Calculated properties

compound; space group; system; method; remark; result
cubic Y2O3; Ia-3; Ge on the Y site, charge 0, spin 1/2, on the Y site with 6 O at a mean 2.28 Å, about C3 symmetry, nucleus: Y with 6 O at 2.24 to 2.35 Å, 3.79 Å from the atom with the most spin, mean of 3 alike; PBEsol on HSE06 geometries; this charge is never the stable one; local spin population from Voronoi analysis 0.007 electrons
amorphous InZnO_x (In/Zn = 1/1); -; O atom (bonded to 2 In and 2 Zn at 1.94 to 2.27 Å), quenched, defect-free, sample ID 5; LAK on r2SCAN geometries; "such values missed their lab check; a learned potential made the glass; the sign means little, as η is near 1"; C_Q(¹⁷O) -0.84 MHz
amorphous Ga-Zn oxide (Ga:Zn = 2:1); -; "O atom (bonded to 2 Ga; 3.47 Å from the defect) at interstitial H (charge -1; as a hydroxyl; nearest metals Zn at 2.3 Å, Ga at 2.5 Å, Ga at 3.1 Å, Zn at 3.4 Å and Ga at 3.4 Å)"; DFT (r2SCAN); "such values missed their lab check; a learned potential made the glass; metals trap two of the electrons; the sign means little, as η is near 1"; "C_Q(¹⁷O) -5.07 MHz; EFG asymmetry parameter η 0.93"
gaseous RuF(CO)2; -; name: dicarbonylfluororuthenium; binary-encounter-Bethe (BEB) theory on G0W0 levels//ωB97X-D3(BJ); not checked against measurements; "k_iz (Maxwellian, T_e = 2 eV) 2.5e-16 m³/s; k_iz (Maxwellian, T_e = 3 eV) 2e-15 m³/s; k_iz (Maxwellian, T_e = 5 eV) 1.4e-14 m³/s; k_iz (Maxwellian, T_e = 10 eV) 7.5e-14 m³/s"
zinc-blende ZnS; -; Li on the Zn site, Δμ_i = 0 for all elements, relative to the elemental phases; r2SCAN with HSE06 band edges; not checked against measurements; "formation energy for E_F in the middle of the band gap -0.44 eV; most stable charge state with the Fermi level at midgap -1 e"
entrance-channel complex of the gas-phase ReF6 + AlH3 → ReHF5 + AlH2F exchange reaction; -; multiplicity: doublet; ωB97X-D3(BJ); -; "entropy relative to the separated reactants at 298 K and 1 bar -111.1 J/(mol K); overall charge on the first reactant's atoms by Hirshfeld (stockholder) partitioning 0.23 e; total spin population on the atoms of the first reactant 1.00"
rock-salt BaO with 1 Mg for Ba in 16 formula units; -; stress-free, space group R3m, pseudocubic axes a ≤ b ≤ c; DFT (LDA); "the same calculation in r2SCAN+rVV10 missed its lab check; the cell is polar, so this may be a frozen ferroelectric's response"; "soft-mode frequency along the a axis 116 cm-1; b-axis soft-mode frequency 116 cm-1; soft-mode frequency ω_s in the c direction 116 cm-1; relative contribution of the soft mode to the lattice dielectric constant along a 0.46; soft-mode fraction of the ionic dielectric tensor component ε_ion,bb 0.46; fraction of the c-axis ionic permittivity due to the soft mode 0.46"
wurtzite AlN; P63mc; Hf on Al's site next to Zn on Al's site, charge -1, spin 1/2, about Cs symmetry, nucleus: N with 4 Al at 1.87 to 1.90 Å, 3.66 Å from the atom with the most spin, mean of 2 alike; r2SCAN on HSE06 geometries; the sign means little, as η is near 1; ¹⁴N NQCC -0.12 MHz
wurtzite GaN; P63mc; complex of H in an interstitial position and interstitial N, μ_tot(q = +2) = 0 μB, μ_tot(q = +1) = 1 μB; HISS; "the pair isn't bound at some charges; such values missed their lab check"; PL FWHM (0 K, electron capture, initial charge +2) 0.53 eV
cubic diamond (C); -; complex of Mg at a substitutional site and N at a substitutional site, charge 0, spin 1/2, about Cs symmetry, nucleus: N with 3 C at 1.48 Å and 1 Mg at 1.80 Å, part of the defect, 3.04 Å from the atom with the most spin; hybrid DFT (HSE06); -; "¹⁴N HFC principal value A_ii (lowest in magnitude) -1.24 MHz; intermediate-magnitude principal value of the ¹⁴N hyperfine tensor -1.68 MHz; principal ¹⁴N hyperfine coupling constant of largest magnitude -1.76 MHz; core polarisation term of the ¹⁴N isotropic HFCC -0.04 MHz"
perovskite-type SrTiO3 in which barium replaces 1 of the strontium atoms and hafnium replaces 1 of the titanium atoms in 8 formula units; -; one quasi-random cell, stress-free, space group R3, pseudocubic axes a ≤ b ≤ c; r2SCAN+rVV10; not checked against measurements; "unit-cell dimension a 3.938 angstrom; cell length b 3.938 angstrom; lattice constant c 3.938 angstrom; V/f.u. 61.06 Å³; average inter-octahedral bond angle at the shared anions 169.9 °"
rutile GeO2; -; Pd in an interstitial position; hybrid DFT (HSE06); "a lower state may be missing; this method missed its lab check on levels"; PL FWHM (300 K, electron capture, initial charge +3) 0.73 eV
CHOH adsorbed on Ir(211) with a precoverage of 1.8 CH2CHCH2 nm⁻²; -; surface cell area 1.09 nm²; RPBE//rev-vdW-DF2; the same calculation in rev-vdW-DF2 missed its lab check on clean surfaces; "E_form (ref. CH4(g), H2O(g), H2(g)) 1.19 eV; change in adsorbate binding energy from the clean surface (positive = weakened, negative = strengthened) 0.09 eV"
H2O on Ru(0001) at an initial Cp coverage of 1.9 nm⁻²; -; surface cell area 1.59 nm²; r2SCAN+rVV10//rev-vdW-DF2; "the same calculation in rev-vdW-DF2 missed its lab check on clean surfaces; the clean surface's cell may differ in width"; change in adsorbate binding energy from the clean surface (positive = weakened, negative = strengthened) 0.10 eV
a rearranged form of bare monoclinic ZrO2(001), after adsorbing 2.8 HCl per nm²; -; 1.07 nm² cell; rev-vdW-DF2//r2SCAN+rVV10; a rebuilt layer, which a real surface needn't reach; E_vac(modified) − E_vac(unmodified), each relative to the potential deep in the slab 0.00 eV
a-La2Si2O7; -; reaction Si-O + HCl → Si-Cl + H-O of one molecule with one Si-O bond, on average for 2 bonds taken as representative; rev-vdW-DF2 on r2SCAN+rVV10 geometries; "the same calculation in r2SCAN+rVV10 missed its lab check on reaction energies; a learned potential made the glass; the search is unsure in glasses with a metal; many such bonds gave no path; at some sites it includes a lasting rearrangement of the glass"; energy change on reaction, starting from the free gas and the gas-free glass (negative when favoured) 2.07 eV
Ti(CH3CH(CH2)O)(CH3CH(CH3)O) adsorbed on Si/Ti-terminated Ti5Si3(0001); -; -; rev-vdW-DF2; "this method missed its lab check; the program warned about an electronic state"; formation energy relative to Ti(s), CH4(g), H2O(g) and H2(g) -0.67 eV
MoSi2; -; large monolayer-high island on the (110) surface, C11b structure, unreconstructed, Wulff shape at 0 K from the step along [1-10], the step along [1-11], the step along [3-31] and the step along [001]; LDA on rescaled PBEsol geometries; "the same calculation in r2SCAN+rVV10 missed its lab check; not converged with the slab's thickness or the k-mesh"; "maximum-to-minimum width ratio of the island 3.97; fraction of the island perimeter made up of steps along [1-10] 75 %; fraction of the island perimeter made up of steps along [1-11] 25 %; fraction of the island perimeter made up of steps along [3-31] 0.0 %; fraction of the island perimeter made up of steps along [001] 0.0 %"
amorphous In-Zn oxide (In:Zn = 2:1); -; "O atom (neighbours Zn at 2.10 Å (which has 4 O), In at 2.11 Å (4 O), In at 2.11 Å (6 O), In at 2.32 Å (6 O); 2.59 Å from the defect) at interstitial H (charge -1; as H on metal; nearest metals Zn at 1.9 Å, In at 2.0 Å, Zn at 2.1 Å, Zn at 2.8 Å and In at 3.3 Å)"; DFT (r2SCAN); "such values missed their lab check; a learned potential made the glass; usually not the lowest form at this charge"; "C_Q(¹⁷O) 2.45 MHz; EFG asymmetry parameter η 0.60"
thermal ALD of Rh on Rh(100) using Rh(acac)(CO)2 and O2; -; doses: 10 Pa for 2 s then 100 Pa for 10 s, with 5 s purges, acac: acetylacetonate; a mean-field microkinetic model on rev-vdW-DF2 (worse than guessing on published processes); "this model missed its lab check; the model has no sink for the precursor's carbon, so any that stays limits growth; saturation is unsure, as dense layers rebuild the surface; the precursor may go on decomposing, so the real window may end far lower; the film may be impure; near this end, the cycles swing, perhaps falsely, and their mean is taken"; minimum ALD-window substrate temperature (50–400 °C scanned) 100 °C
rutile TiO2:Zn (1 Zn_Ti + 1 Zn_i per 16 f.u.); -; lowest-energy configuration found, relaxed at zero stress, space group Cm, ideal rutile axes a ≤ b, single domain, clamped, 0 K; r2SCAN+rVV10 with PBEsol's Born charges and ε∞; "this method missed its lab check; the rutile cell can't hold a distortion that may lower it; undoped rutile TiO2 comes out much too soft"; "mean static relative permittivity 114; static ε_r (E ∥ a) 91.5; ε_b(0) 108; zero-frequency relative permittivity for E ∥ c 144"
Si(100)-p(2×2) with tilted dimers and no adsorbates; -; "reaction SiCl3* → SiCl2* + Cl* (further dissociation; following Si2Cl6 → SiCl3* + SiCl3*; the grafted Si is bonded to one Si of the surface; SiCl3 = trichlorosilyl), 1.18 nm² surface cell"; RPBE//r2SCAN+rVV10; not checked against measurements; "E_rxn -0.37 eV; reaction energy for forming the product at the most favorable site found -0.68 eV"
TiSi; Pnma; unsupported 1.45-nm-thick nanosheet with (010) faces, made, 8-monolayer film, J ∥ [100], 300 K; DFT (r2SCAN); not checked against measurements; "conductance per unit width in the ballistic limit (Fermi energy shifted by -0.2 eV) 5.36 G₀/nm; conductance per unit width in the ballistic limit (Fermi energy shifted by -0.1 eV) 3.83 G₀/nm; conductance per unit width in the ballistic limit (Fermi energy shifted by +0.1 eV) 3.76 G₀/nm; conductance per unit width in the ballistic limit (Fermi energy shifted by +0.2 eV) 4.80 G₀/nm"
amorphous SiO2 on an amorphous InGaZnO4 substrate; -; "In atom (bonded to 5 O at 2.01 to 2.33 Å; 4.0 Å from the defect's centre; 0.7 Å into the amorphous SiO2 from the interface) at an O vacancy with added N (charge +5; 2.1 Å into the amorphous InGaZnO4 from the interface) in a stack"; HSE06 ΔSCF; "atoms' shifts narrowly missed their lab check; one small model of the interface; includes a wider rearrangement of the stack; an unsure alignment; atoms move off their sites; the passivant doesn't stay bonded at the defect; includes this model's interface dipole"; In 3d binding energy shift relative to the average inside the defect-free amorphous InGaZnO4 2.57 eV
O vacancy capturing one H in amorphous Sn-Zn-O (Sn:Zn = 2:1); -; averaged over sites; DD-PBE0; "a learned potential made the glass; not checked against measurements; in r2SCAN it would probably ionise first at some sites"; minimum barrier for a single hop converting M–H to hydroxyl, q = +1 1.11 eV
aqueous conversion of [Cu(C5H10NO2S)(H2O)3]⁺ (octahedral, doublet, ligand bound by 1 amine N, 1 carboxyl O and 1 thioether S) to [Cu(C5H10NO2S)(H2O)2]⁺ (square pyramidal, doublet, ligand bound by 1 amine N, 1 carboxyl O and 1 thioether S); -; "balanced by liquid water; ligand, in any protonation state: L-methioninate"; r2SCAN-D4/SMD//B3LYP-D4 with no outer waters; not checked against measurements; standard Gibbs free energy change at 25 °C -2.2 kJ mol⁻¹
SiH3CH3(ads) → CH3(ads) + SiH3(ads) on NbSi2(10-12) (Si termination, F precoverage 16.3 nm⁻²); -; surface cell area 1.53 nm²; harmonic transition-state theory on rev-vdW-DF2; "this method missed its lab check on clean surfaces' barriers; the layer has a lower arrangement that the search missed; the surface itself rearranges; the layer rearranges into a higher form than its reference, and a lower one may exist; may include a further rebuilding of the surface; a lower path, on which other bonds change too, may exist"; log10 of the unblocked reaction probability per gas-surface encounter at 300 °C (no blocking by the layer) -42.0
α-Al2O3; -; complex of C on the Al site and Ge on the Al site, ground-state configuration in each charge state; DFT (r2SCAN); "the supercell may bias an open shell's anisotropy; not checked against measurements"; "linear strain dependence of the formation energy under in-plane biaxial tension on (001), defect charge +1, Fermi level pinned at the valence band edge 205 meV/%; slope of defect formation energy vs. tensile strain, uniaxial stress along [100], charge +1, Fermi level at the valence band edge 72 meV/%"
the reaction Ru(dmbd)* → Ru(CH3C(CH)C(CH2)CH3)* + H* on Al/Ru-terminated RuAl(110); -; dmbd: 2,3-dimethylbutadiene; optB88-vdW//rev-vdW-DF2; "the same calculation in rev-vdW-DF2 missed its lab check; the barrier may be too low, as DFT didn't follow the whole path"; barrier height from the adsorbed reactant to the transition state 0.86 eV
a free-standing (112) film of 8 cation layers cut from tetragonal (P42/nmc) Hf0.5Zr0.5O2; -; indexed on a 3.6 × 3.6 × 5.2 Å cell, Hf and Zr in alternate planes, with 1 HCl taken up on each face per 37 Å² cell; one-shot HSE06 on r2SCAN+rVV10 orbitals and geometries; "not checked against measurements; it may have no barrier to the lower form; only metastable"; "γ_surf (mean of both faces, relative to the crystal and free HCl at 0 K) 0.48 J/m2; excess energy over the bulk monoclinic (P21/c) polymorph and free HCl molecules at 0 K 262.4 meV per cation"
attack of two HF molecules in water that cleaves the Si–O bond of Si(OSiH3)(OH)2-OH (a molecular model of SiO2); -; reactants plus 3 explicit H2O, preformed etchant complex conc. 1 M, associative mechanism, alt. to lowest path found; ωB97M-V/SMD//B3LYP-D4; this method missed its lab check; Gibbs energy of activation at 25 °C taken as the largest increase from the reactants or any preceding minimum 63.5 kJ mol⁻¹
NiSi; Pnma; unsupported 1.11-nm-thick nanosheet with (001) faces, made, conduction along [010] at 300 K, partitioned by atomic-sphere projection weights, slab of 16 atomic layers cleaved to leave Si 0.59 Å above the underlying Ni plane on each face, ordered array of 5.9 N adatoms per nm² on the upper face; DFT (r2SCAN); -; "proportion of the total ballistic conductance G_bal in the nitrogen adlayer 6.4 %; ballistic conductance projected onto layer 1 from the top (Si), normalised to the total 3.5 %; ballistic conductance projected onto layer 2 from the top (Ni), normalised to the total 14.7 %; ballistic conductance projected onto layer 3 from the top (Ni), normalised to the total 11.8 %; ballistic conductance projected onto layer 4 from the top (Si), normalised to the total 2.0 %; ballistic conductance projected onto layer 5 from the top (Si), normalised to the total 1.8 %"